First-principles data

Crystal; Space group; System; Theory; ΔE_sub [eV]
Zn3CdSe4; Amm2, no. 38; Br-on-Se substitution (next to 2 Cd and 2 Zn), site fraction 1/16; DFT-PBEsol; 0.92